{"compound": "cubic Mo", "space_group": "Im-3m, cubic", "system": "random substitution of molybdenum by aluminum, 6.0 per 100 lattice sites, atoms at rest, averaged over directions", "method": "r²SCAN + Kubo-Greenwood on PBEsol geometries", "remark": "not checked against measurements", "residual resistivity ρ0 [μΩ-cm]": 40.1, "specific residual resistivity of the defects ρ0/c [μΩ cm per % of sites]": 6.7}
{"compound": "orthorhombic TiSi", "space_group": "Pnma, orthorhombic", "system": "random vacancies on the Ti sublattice, 6.2 per 100 lattice sites, or 12% of the Ti sites, atoms at rest, averaged over directions", "method": "PBEsol + Kubo-Greenwood", "remark": "not checked against measurements; may be somewhat high, as the method gives the perfect crystal a resistivity too; the host has few or slow carriers, so it may be off severalfold", "residual resistivity ρ0 [μΩ-cm]": 180, "specific residual resistivity of the defects ρ0/c [μΩ cm per % of sites]": 29}
{"compound": "cubic NiSi2", "space_group": "Fm-3m, cubic", "system": "C atoms dispersed at random in the lattice interstices, 2.9 per 100 lattice sites, atoms at rest, averaged over directions", "method": "LDA + Kubo-Greenwood on PBEsol geometries", "remark": "not checked against measurements; over 15% unsure, as the sampled cells differ; many defects may have changed form on relaxing", "residual resistivity ρ0 [μΩ-cm]": 63.5, "specific residual resistivity of the defects ρ0/c [μΩ cm per % of sites]": 22}
{"compound": "cubic Mo3Si", "space_group": "Pm-3n, cubic", "system": "random substitution of silicon by molybdenum, 6.2 per 100 lattice sites, or 25% of the Si sites, atoms at rest, averaged over directions", "method": "LDA + Kubo-Greenwood on PBEsol geometries", "remark": "not checked against measurements", "residual resistivity ρ0 [μΩ-cm]": 71.1, "specific residual resistivity of the defects ρ0/c [μΩ cm per % of sites]": 11}
{"compound": "hexagonal IrAl3", "space_group": "P63/mmc, hexagonal", "system": "random substitution of iridium by aluminum, 6.2 per 100 lattice sites, or 25% of the Ir sites, atoms at rest, averaged over directions", "method": "LDA + Kubo-Greenwood on PBEsol geometries", "remark": "not checked against measurements; the perfect host distorts too; the lattice partly rebuilt itself on relaxing; a cell changed shape, which a film might not allow", "residual resistivity ρ0 [μΩ-cm]": 125, "specific residual resistivity of the defects ρ0/c [μΩ cm per % of sites]": 20}
{"compound": "cubic AlNi", "space_group": "Pm-3m, cubic", "system": "disorder due to antisite defects, long-range order parameter 0.75, where 1 is ordered and 0 random, atoms at rest, averaged over directions", "method": "LDA + Kubo-Greenwood on PBEsol geometries", "remark": "not checked against measurements", "residual resistivity ρ0 [μΩ-cm]": 35.4}
{"compound": "orthorhombic TiSi2", "space_group": "Cmcm, orthorhombic", "system": "random substitution of silicon by titanium, 12.1 per 100 lattice sites, or 18% of the Si sites, atoms at rest, averaged over directions", "method": "r²SCAN + Kubo-Greenwood on PBEsol geometries", "remark": "not checked against measurements; a cell changed shape, which a film might not allow", "residual resistivity ρ0 [μΩ-cm]": 197, "specific residual resistivity of the defects ρ0/c [μΩ cm per % of sites]": 16}
{"compound": "tetragonal Mo2N", "space_group": "I41/amd, tetragonal", "system": "random vacancies on the N sublattice, 12.0 per 100 lattice sites, or 36% of the N sites, atoms at rest, averaged over directions", "method": "LDA + Kubo-Greenwood on PBEsol geometries", "remark": "not checked against measurements; the perfect host distorts too; even the perfect host changes shape in PBEsol, so it may not keep this structure; a cell changed shape, which a film might not allow", "residual resistivity ρ0 [μΩ-cm]": 78.9, "specific residual resistivity of the defects ρ0/c [μΩ cm per % of sites]": 6.6}
{"compound": "TaN", "space_group": "P-6m2", "system": "randomly placed Ta vacancies, 11.8 per 100 lattice sites, or 24% of the Ta sites, atoms at rest, averaged over directions", "method": "PBEsol + Kubo-Greenwood", "remark": "not checked against measurements; unreliable and perhaps mostly an artifact, as the method gives even the perfect crystal a sizable resistivity; the host has few or slow carriers, so it may be off severalfold; a cell changed shape, which a film might not allow", "residual resistivity ρ0 [μΩ-cm]": 497, "specific residual resistivity of the defects ρ0/c [μΩ cm per % of sites]": 42}
{"compound": "hexagonal Co", "space_group": "P63/mmc, hexagonal", "system": "random substitution of cobalt by phosphorus, 3.1 per 100 lattice sites, begun with parallel moments, atoms at rest, averaged over directions, two spin channels in parallel", "method": "r²SCAN + Kubo-Greenwood on PBEsol geometries", "remark": "not checked against measurements; spin mixing could raise it; this functional tends to overestimate metals' moments", "residual resistivity ρ0 [μΩ-cm]": 33.2, "specific residual resistivity of the defects ρ0/c [μΩ cm per % of sites]": 11}
{"compound": "amorphous phase of Cu80C20", "system": "melt-quenched, atoms at rest", "method": "r²SCAN + Kubo-Greenwood on PBEsol geometries", "remark": "this method missed its lab check on glasses; some light atoms bonded to each other; not fully relaxed; a learned potential made the glass", "residual resistivity ρ0 [μΩ-cm]": 140}
{"compound": "cubic W", "space_group": "Im-3m, cubic", "system": "random substitution of tungsten by phosphorus, 12.0 per 100 lattice sites, atoms at rest, averaged over directions", "method": "r²SCAN + Kubo-Greenwood on PBEsol geometries", "remark": "not checked against measurements; spin-orbit coupling, which is left out, would probably raise it", "residual resistivity ρ0 [μΩ-cm]": 108, "specific residual resistivity of the defects ρ0/c [μΩ cm per % of sites]": 9.0}
{"compound": "cubic HfN", "space_group": "Fm-3m, cubic", "system": "random vacancies on the N sublattice, 2.9 per 100 lattice sites, or 6% of the N sites, atoms at rest, averaged over directions", "method": "LDA + Kubo-Greenwood on PBEsol geometries", "remark": "not checked against measurements", "residual resistivity ρ0 [μΩ-cm]": 29.7, "specific residual resistivity of the defects ρ0/c [μΩ cm per % of sites]": 10}
{"compound": "amorphous phase of Ru60W15N25", "system": "melt-quenched, atoms at rest", "method": "PBEsol + Kubo-Greenwood", "remark": "the same calculation in r2SCAN missed its lab check on glasses; a learned potential made the glass", "residual resistivity ρ0 [μΩ-cm]": 138}
{"compound": "Hf2Si", "space_group": "I4/mcm", "system": "randomly placed Si vacancies, 6.2 per 100 lattice sites, or 19% of the Si sites, atoms at rest, averaged over directions", "method": "r²SCAN + Kubo-Greenwood on PBEsol geometries", "remark": "not checked against measurements", "residual resistivity ρ0 [μΩ-cm]": 114, "specific residual resistivity of the defects ρ0/c [μΩ cm per % of sites]": 18}
{"compound": "cubic AlIr", "space_group": "Pm-3m, cubic", "system": "random substitution of aluminum by iridium, 6.1 per 100 lattice sites, or 12% of the Al sites, atoms at rest, averaged over directions", "method": "LDA + Kubo-Greenwood on PBEsol geometries", "remark": "not checked against measurements; spin-orbit coupling, which is left out, would probably raise it; a cell changed shape, which a film might not allow", "residual resistivity ρ0 [μΩ-cm]": 195, "specific residual resistivity of the defects ρ0/c [μΩ cm per % of sites]": 32}
{"compound": "cubic Cu", "space_group": "Fm-3m, cubic", "system": "O atoms dispersed at random in the lattice interstices, 12.0 per 100 lattice sites, atoms at rest, averaged over directions", "method": "LDA + Kubo-Greenwood on PBEsol geometries", "remark": "not checked against measurements", "residual resistivity ρ0 [μΩ-cm]": 94.0, "specific residual resistivity of the defects ρ0/c [μΩ cm per % of sites]": 7.8}
{"compound": "Ta", "space_group": "Im-3m", "system": "randomly placed interstitial N atoms, 6.0 per 100 lattice sites, atoms at rest, averaged over directions", "method": "LDA + Kubo-Greenwood on PBEsol geometries", "remark": "not checked against measurements", "residual resistivity ρ0 [μΩ-cm]": 27.3, "specific residual resistivity of the defects ρ0/c [μΩ cm per % of sites]": 4.5}
{"compound": "rhombohedral CaSi2", "space_group": "R-3m, rhombohedral", "system": "random substitution of silicon by calcium, 6.1 per 100 lattice sites, or 9% of the Si sites, atoms at rest, averaged over directions", "method": "PBEsol + Kubo-Greenwood", "remark": "not checked against measurements; the true value may be far higher, owing to localization; the lattice partly rebuilt itself on relaxing; a cell changed shape, which a film might not allow", "residual resistivity ρ0 [μΩ-cm]": 378, "specific residual resistivity of the defects ρ0/c [μΩ cm per % of sites]": 62}
{"compound": "amorphous Mo50Al50", "system": "melt-quenched, atoms at rest", "method": "PBEsol + Kubo-Greenwood", "remark": "the same calculation in r2SCAN missed its lab check on glasses; a learned potential made the glass", "residual resistivity ρ0 [μΩ-cm]": 181}
{"compound": "cubic AlRh", "space_group": "Pm-3m, cubic", "system": "random vacancies on the Rh sublattice, 6.1 per 100 lattice sites, or 12% of the Rh sites, atoms at rest, averaged over directions", "method": "r²SCAN + Kubo-Greenwood on PBEsol geometries", "remark": "not checked against measurements; over 15% unsure, as the sampled cells differ", "residual resistivity ρ0 [μΩ-cm]": 65.1, "specific residual resistivity of the defects ρ0/c [μΩ cm per % of sites]": 11}
{"compound": "orthorhombic NiSi", "space_group": "Pnma, orthorhombic", "system": "O atoms dispersed at random in the lattice interstices, 12.0 per 100 lattice sites, atoms at rest, averaged over directions", "method": "PBEsol + Kubo-Greenwood", "remark": "not checked against measurements; a cell changed shape, which a film might not allow; not fully relaxed", "residual resistivity ρ0 [μΩ-cm]": 163, "specific residual resistivity of the defects ρ0/c [μΩ cm per % of sites]": 14}
{"compound": "tetragonal MoSi2", "space_group": "I4/mmm, tetragonal", "system": "O atoms dispersed at random in the lattice interstices, 3.2 per 100 lattice sites, atoms at rest, averaged over directions", "method": "PBEsol + Kubo-Greenwood", "remark": "not checked against measurements; over 15% unsure, as the sampled cells differ; the extrapolation to zero broadening is over 20% unsure; the cells have too few levels near the Fermi level for a sure extrapolation; the host has few or slow carriers, so it may be off severalfold", "residual resistivity ρ0 [μΩ-cm]": 169, "specific residual resistivity of the defects ρ0/c [μΩ cm per % of sites]": 53}
{"compound": "HfSi", "space_group": "Pnma", "system": "randomly placed Hf atoms on Si sites, 6.2 per 100 lattice sites, or 12% of the Si sites, atoms at rest, averaged over directions", "method": "PBEsol + Kubo-Greenwood", "remark": "not checked against measurements; spin-orbit coupling, which is left out, would probably raise it", "residual resistivity ρ0 [μΩ-cm]": 169, "specific residual resistivity of the defects ρ0/c [μΩ cm per % of sites]": 27}
{"compound": "amorphous phase of Ir65O35", "system": "melt-quenched, atoms at rest", "method": "LDA + Kubo-Greenwood on PBEsol geometries", "remark": "the same calculation in r2SCAN missed its lab check on glasses; its elements have begun to separate, so it may depend on the cell's size; a learned potential made the glass", "residual resistivity ρ0 [μΩ-cm]": 157}
{"compound": "hexagonal Ru", "space_group": "P63/mmc, hexagonal", "system": "H atoms dispersed at random in the lattice interstices, 3.1 per 100 lattice sites, atoms at rest, averaged over directions", "method": "LDA + Kubo-Greenwood on PBEsol geometries", "remark": "not checked against measurements; the extrapolation to zero broadening is over 20% unsure; may be somewhat high, as the method gives the perfect crystal a resistivity too", "residual resistivity ρ0 [μΩ-cm]": 1.1, "specific residual resistivity of the defects ρ0/c [μΩ cm per % of sites]": 0.35}
{"compound": "cubic TaC", "space_group": "Fm-3m, cubic", "system": "random substitution of carbon by sulfur, 12.0 per 100 lattice sites, or 24% of the C sites, atoms at rest, averaged over directions", "method": "PBEsol + Kubo-Greenwood", "remark": "not checked against measurements", "residual resistivity ρ0 [μΩ-cm]": 95.7, "specific residual resistivity of the defects ρ0/c [μΩ cm per % of sites]": 8.0}
{"compound": "orthorhombic AlCu3", "space_group": "Pmmn, orthorhombic", "system": "random substitution of aluminum by copper, 6.2 per 100 lattice sites, or 25% of the Al sites, atoms at rest, averaged over directions", "method": "r²SCAN + Kubo-Greenwood on PBEsol geometries", "remark": "not checked against measurements", "residual resistivity ρ0 [μΩ-cm]": 7.5, "specific residual resistivity of the defects ρ0/c [μΩ cm per % of sites]": 1.2}
{"compound": "cubic ZrN", "space_group": "Fm-3m, cubic", "system": "random substitution of nitrogen by hydrogen, 2.9 per 100 lattice sites, or 6% of the N sites, atoms at rest, averaged over directions", "method": "r²SCAN + Kubo-Greenwood on PBEsol geometries", "remark": "not checked against measurements", "residual resistivity ρ0 [μΩ-cm]": 31.4, "specific residual resistivity of the defects ρ0/c [μΩ cm per % of sites]": 11}
{"compound": "Pt2Al3", "space_group": "P-3m1", "system": "antisite disorder, long-range order parameter 0.75, where 1 is ordered and 0 random, atoms at rest, averaged over directions", "method": "LDA + Kubo-Greenwood on PBEsol geometries", "remark": "not checked against measurements; spin-orbit coupling, which is left out, would probably raise it", "residual resistivity ρ0 [μΩ-cm]": 110}
{"compound": "cubic Ir", "space_group": "Fm-3m, cubic", "system": "random substitution of iridium by copper, 2.9 per 100 lattice sites, atoms at rest, averaged over directions", "method": "r²SCAN + Kubo-Greenwood on PBEsol geometries", "remark": "not checked against measurements", "residual resistivity ρ0 [μΩ-cm]": 10.3, "specific residual resistivity of the defects ρ0/c [μΩ cm per % of sites]": 3.6}
{"compound": "amorphous phase of Ru65O35", "system": "melt-quenched, atoms at rest", "method": "LDA + Kubo-Greenwood on PBEsol geometries", "remark": "the same calculation in r2SCAN missed its lab check on glasses; not fully relaxed; a learned potential made the glass", "residual resistivity ρ0 [μΩ-cm]": 160}